Calculated properties

Within rev-vdW-DF2//r²SCAN+rVV10, the reaction Ga(CH3)3(g) → Ga(CH3)2* + CH3* (dissociative adsorption; Ga(CH3)2 goes to the As atom and CH3 to the Ga atom) at two bonded surface atoms (bare Ga and bare As) on clean GaAs(110) (1.35 nm² cell) (remark: not checked against measurements) is found to have a pre-reaction adsorption energy, negative when bound of -0.76 eV. Within HSE06-D3(BJ)//r²SCAN+rVV10, the reaction (O)2BCl* + H2O → (O)2B(OH)* + HCl (co-reactant's ligand exchange; following O-H* + BCl3 → O-BCl2* + HCl and then O-H* + O-BCl2* → (O)2BCl* + HCl; the grafted B is bonded to two O of the surface) on OH-covered a-SiO$_{2}$ with 4.1 OH sites per nm² (1.45 nm² cell) (remark: not checked against measurements; one patch of a glass that a learned potential made) is found to have a reactant E$_{ad}$ (negative for exothermic adsorption) of -0.40 eV, a ΔE$_{rxn}$ (separated reactants → separated products) of -0.35 eV, an E(separated products) − E(separated reactants) at the best site found of -0.70 eV, a ΔE (separated reactants → adsorbed products, before desorption) of -0.67 eV and a desorption energy of the gaseous byproduct of 0.32 eV. The etch step (*Ge)SiBr3 + HBr(g) → *GeH + SiBr4(g) (HBr breaking the last Si-Ge back bond) on H/Ge(111) at a coverage of one H on every top-layer Ge atom (1.25 nm² cell) was studied in RPBE//r²SCAN+rVV10 (remark: not checked against measurements), where its initial-state adsorption energy E$_{ad}$ (negative for binding) equals 0.09 eV and its ΔE (separated reactants → separated products) equals -0.78 eV. The etch step (*Ge)2(*GeH)Si(OH) + HBr(g) → (*Ge)2SiBr(OH) + *GeH2 (HBr breaking the Si-Ge dimer bond) on Si$_{0.5}$Ge$_{0.5}$(100) with each Si–Ge dimer capped by OH at Si and H at Ge, alternating sides along the row (at the Si that starts bonded to O at 1.66, Ge at 2.39, Ge at 2.39 and Ge at 2.46 Å, whose 2.46 Å bond breaks, 1.22 nm² cell) was studied in HSE06-D3(BJ)//r²SCAN+rVV10 (remark: not checked against measurements; one random arrangement of the alloy), where its initial-state adsorption energy E$_{ad}$ (negative for binding) equals -0.49 eV and its reaction energy ΔE$_{r}$ (product relative to isolated reactants) equals -1.06 eV. The reaction N-H* + TaCl5 → N-TaCl4* + HCl (first ligand exchange) on NH$_{2}$/NH-terminated β-Si$_{3}$N$_{4}$(0001) (6.0 NH$_{2}$ nm⁻², 6.0 NH nm⁻²) (1.50 nm² cell) was studied in r²SCAN+rVV10 (remark: not checked against measurements), where its pre-reaction adsorption energy, negative when bound equals -1.56 eV. Within HSE06-D3(BJ)//r²SCAN+rVV10, the etch step Cl2(g) → Cl (on the site's neighbour Si) + Cl (on the site's own Si), with the surface's Si-Si parted (the first reaction of Cl2 near the Si-Si back bond of (*O)(*Si)(*SiCl)SiCl; O inserted in one of its back bonds) on Si(100)-(2×1):Cl with one Cl per dimer atom (1.18 nm² cell) (remark: not checked against measurements) is found to have an initial-state adsorption energy E$_{ad}$ (negative for binding) of -0.21 eV and a reaction energy ΔE$_{r}$ (product relative to isolated reactants) of -2.28 eV. Within ωB97M-V//r²SCAN+rVV10, the reaction O-H* + Sb(OEt)3 → O-Sb(OEt)2* + EtOH (first ligand exchange) on hydroxylated monoclinic HfO$_{2}$($\bar{1}$11) surface with terminal and bridging OH densities of 2.3 and 2.3 nm⁻², respectively (1.31 nm² cell) (remark: not checked against measurements; other bonds change too) is found to have a pre-reaction adsorption energy, negative when bound of -2.50 eV, a ΔE$_{rxn}$ from the separated reactants to the separated products of -1.20 eV, a reaction energy ΔE, separated reactants → adsorbed products (before desorption) of -2.28 eV and a desorption energy E$_{des}$ (gaseous product) of 1.08 eV. Within RPBE//r²SCAN+rVV10, the reaction GeH4(g) + H* → GeH3* + H2(g) (exchange with a surface group; the molecule's H atom bonds to the surface group's H atom, and the rest of the molecule stays on the surface) at a surface In atom on H-covered (0001) surface of InN (H on three top atoms in four, 1.30 nm² cell) (remark: not checked against measurements) is found to have a pre-reaction adsorption energy, negative when bound of -0.05 eV, a ΔE$_{rxn}$ from the separated reactants to the separated products of -0.20 eV, a reaction energy ΔE, separated reactants → adsorbed products (before desorption) of -0.14 eV and a desorption energy E$_{des}$ (gaseous product) of -0.06 eV. The reaction Ga(CH3)3(g) + H* → Ga(CH3)2* + CH4(g) (exchange with a surface group; the two bonds swap partners) at a surface Sn atom next to Ge on Ge(001)-(2×1)-H surface (2.56 nm² cell) was studied in HSE06-D3(BJ)//r²SCAN+rVV10 (remark: not checked against measurements), where its pre-reaction adsorption energy, negative when bound equals -0.65 eV, its ΔE$_{rxn}$ from the separated reactants to the separated products equals -1.40 eV, its reaction energy ΔE, separated reactants → adsorbed products (before desorption) equals -1.55 eV and its desorption energy E$_{des}$ (gaseous product) equals 0.15 eV. The reaction WF6 → WF5* + F* (dissociative adsorption) on InAs(110) surface without adsorbates (1.57 nm² cell) was studied in RPBE//r²SCAN+rVV10 (remark: not checked against measurements), where its pre-reaction adsorption energy, negative when bound equals 0.50 eV and its ΔE$_{rxn}$ from the separated reactants to the product equals 0.68 eV. The reaction Si2Cl6 → SiCl3* + SiCl3* (dissociative adsorption; SiCl3 = trichlorosilyl) on uncovered (10$\bar{1}$0) face of ZnO in the wurtzite structure (1.34 nm² cell) was studied in r²SCAN+rVV10 (remark: not checked against measurements), where its pre-reaction adsorption energy, negative when bound equals -2.27 eV and its ΔE$_{rxn}$ from the separated reactants to the product equals -2.98 eV. The etch step (*NH)2(*O)Si(OH) + HCl(g) → (*NH)2SiCl(OH) + *OH (HCl breaking the Si-O back bond) on amorphous Si$_{2}$N$_{2}$O surface with 1.7 NH$_{2}$/nm², 3.4 OH/nm² and 3.4 NH/nm² (at the Si that starts bonded to O at 1.62, O at 1.66, N at 1.70 and N at 1.73 Å, whose 1.66 Å bond breaks, 1.18 nm² cell) was studied in r²SCAN+rVV10 (remark: not checked against measurements; a proton is already shared or passed in the adsorbed state; one patch of a glass that a learned potential made; one site of one small amorphous model; the surface is metastable, as it has a lower form), where its initial-state adsorption energy E$_{ad}$ (negative for binding) equals -0.83 eV.